Calculated properties

the (105) orthorhombic C5 Nb4 Ta1 surface (Immm) was studied in the study of adsorption in HSE06+D4 (starting from r2SCAN's structures), where its adsorption energy ΔE_H calculated with HSE06+D4 equals 0.01 eV.